DFT results

CaAl2Se4 (Cccm, #66), neutral interstitial aluminum, 28-atom cell, μi = μi(pure element)
functional: MACE-MPA-0 (machine-learned potential)
defect formation energy: 1.72 eV